1. O vacancy with added NH near the HfO2/Si(001) interface, located 0.3 Å into the amorphous HfO2 film from interface 1, the upper (001) silicon surface: r2SCAN (remark: one site in one model; the passivant doesn't stay bonded at the defect; its depth differs with its charge; this method missed its lab check) O-H bond length, charge state +2 0.967 Å, harmonic O-H stretching-mode wavenumber (q = +2) 3678 cm-1, anharmonically corrected O-H stretching frequency, q = +2 3470 cm-1, harmonic vibrational frequency of the O-D stretch, charge +2 2678 cm-1, ν_anh(O-D), charge +2 2568 cm-1
2. •Si(Si)_3 with added OH near the interface between HfSiO4 and Si(001), 0.7 Å into the silicon from its upper (001) interface with HfSiO4 (interface 1): r2SCAN (remark: one site in one model; its depth differs with its charge; this method missed its lab check) O-H bond length, charge state 0 0.971 Å, harmonic O-H stretching-mode wavenumber (q = 0) 3525 cm-1, anharmonically corrected O-H stretching frequency, q = 0 3254 cm-1, harmonic vibrational frequency of the O-D stretch, charge 0 2567 cm-1, ν_anh(O-D), charge 0 2423 cm-1
3. a Ge dangling bond (backed by three Ge) with added OH near the interface of GeO2 on Ge(001), 1.5 Å into the Ge from interface 2: r2SCAN (remark: one site in one model; this method missed its lab check) O-H bond length, charge state 0 0.986 Å, harmonic O-H stretching-mode wavenumber (q = 0) 3247 cm-1, anharmonically corrected O-H stretching frequency, q = 0 2900 cm-1, harmonic vibrational frequency of the O-D stretch, charge 0 2364 cm-1, ν_anh(O-D), charge 0 2183 cm-1
4. O dangling bond (backed by one Si) with added OH near the interface of SiO2 on Si0.75Ge0.25(001) strained to Si, distance from interface 1 into the amorphous SiO2: 5.4 Å: r2SCAN (remark: one site in one model; this method missed its lab check) O-H bond length, charge state 0 0.970 Å, harmonic O-H stretching-mode wavenumber (q = 0) 3681 cm-1, anharmonically corrected O-H stretching frequency, q = 0 3495 cm-1, harmonic vibrational frequency of the O-D stretch, charge 0 2680 cm-1, ν_anh(O-D), charge 0 2581 cm-1
5. As on Ga's site with added H near the interface of Al2O3 on cation-terminated In0.5Ga0.5As(001), 0.6 Å inside In0.5Ga0.5As from interface 1, the cation-terminated top In0.5Ga0.5As (001) surface capped by Al2O3: r2SCAN (remark: one site in one model; the passivant doesn't stay bonded at the defect; this method missed its lab check) O-H bond length, charge state +1 0.974 Å, harmonic O-H stretching-mode wavenumber (q = +1) 3502 cm-1, anharmonically corrected O-H stretching frequency, q = +1 3225 cm-1, harmonic vibrational frequency of the O-D stretch, charge +1 2550 cm-1, ν_anh(O-D), charge +1 2403 cm-1
6. Si vacancy with added H near the interface of SiO2 on 4H-SiC(11-20), d = 2.3 Å into 4H-SiC from interface 1: r2SCAN (remark: one site in one model; the passivant doesn't stay bonded at the defect; the defect moves or rebonds away from this site; its rebonding leaves an atom further out short of a bond; its depth differs with its charge; this method missed its lab check) O-H bond length, charge state +1 0.974 Å, harmonic O-H stretching-mode wavenumber (q = +1) 3540 cm-1, anharmonically corrected O-H stretching frequency, q = +1 3290 cm-1, harmonic vibrational frequency of the O-D stretch, charge +1 2577 cm-1, ν_anh(O-D), charge +1 2445 cm-1
7. iron on the gallium site with added hydrogen near the interface of a-HfO2 on a-InGaZnO4, distance from interface 1 into the amorphous InGaZnO4: 2.9 Å: r2SCAN (remark: one site in one model; this method missed its lab check) O-H bond length, charge state +1 0.983 Å, harmonic O-H stretching-mode wavenumber (q = +1) 3383 cm-1, anharmonically corrected O-H stretching frequency, q = +1 3113 cm-1, harmonic vibrational frequency of the O-D stretch, charge +1 2463 cm-1, ν_anh(O-D), charge +1 2321 cm-1
8. C_O+H near the a-SiO2/a-InGaZnO4 interface (model 2), distance from interface 2 into the amorphous InGaZnO4: 3.4 Å: r2SCAN (remark: one site in one model; the passivant doesn't stay bonded at the defect; this method missed its lab check) O-H bond length, charge state +7 0.978 Å, harmonic O-H stretching-mode wavenumber (q = +7) 3466 cm-1, anharmonically corrected O-H stretching frequency, q = +7 3207 cm-1, harmonic vibrational frequency of the O-D stretch, charge +7 2523 cm-1, ν_anh(O-D), charge +7 2387 cm-1